Computed values

compound; case; functional; remark; result
monoclinic gallium(III) oxide; Hf_{Ga}-Mg_{Ga} pair, charge +1, spin 1/2, on the Ga site with 6 O at a mean 2.00 Å and the Ga site with 6 O at a mean 2.00 Å, about C1 symmetry, nucleus: O with 2 Ga at 1.81 to 1.82 Å and 1 Mg at 1.98 Å, 2.89 Å from the atom with the most spin; r²SCAN on HSE06 geometries; in a test radical the isotropic part was over 25% off the all-electron value; "a_iso(¹⁷O) -8.19 MHz; anisotropic ¹⁷O hyperfine coupling constant b (A∥ = a + 2b) -9.42 MHz"
hcp-Ru STGB (11-24)[1-100] with Zr solute; solute on the roomiest Ru site, 0.65 nm² of boundary per solute atom; r²SCAN; this method missed its lab check; segregation energy relative to a substitutional site in bulk Ru (negative = favorable segregation) -1.13 eV